DFT results

| Formula | Symmetry | Theory | Result |
|---|---|---|---|
| Gd4MgIr | #216 | r²SCAN | number of electrons in occupied 5d states per Gd atom 2.2; band center ε_5d − E_F of occupied Gd states -1.55 eV; number of electrons in occupied 4f states per Gd atom 7.0; band center ε_4f − E_F of occupied Gd states -5.40 eV; number of electrons in occupied 5d states per Ir atom 8.1; band center ε_5d − E_F of occupied Ir states -2.75 eV |
| Y2Co2SnGeC | #8 | r²SCAN | C 2p projected DOS at the Fermi level (states/eV per C atom) 0.17 |
| Sr4Cu2Au5 | #10 | r²SCAN | volume-normalised absorption cross-section of a small spherical particle in water over 400–700 nm 24 μm²/μm³; volume-normalised absorption cross-section of a small spherical particle in water over 700–1350 nm 11 μm²/μm³ |
| Nb3Ge | #86 | r²SCAN | ρλ along the worst axis 32.6 ×10⁻¹⁶ Ω m² |
| IrPdSi | #62 | r²SCAN | ε_2^inter(0.5 eV) 43; ε_2^inter(0.75 eV) 38; ε_2^inter(1 eV) 32; ε_2^inter(1.25 eV) 32; ε_2^inter(1.5 eV) 24; ε_2^inter(2 eV) 20 |
| Hf2Ru3Al | P4/mmm | r²SCAN | abs(C_Q) for Al 3.46 MHz; highest ν_NQR(Al) 1.04 MHz |
| MnGa2Br4Cl4 | #12 | r²SCAN+U+rVV10 | max. atomic-sphere spin moment m_s 4.50 μ_B |
| BaRu2In9 | P6/mmm | r²SCAN | number of electrons in occupied 5p states per In atom 2.0; band center ε_5p − E_F of occupied In states -3.01 eV |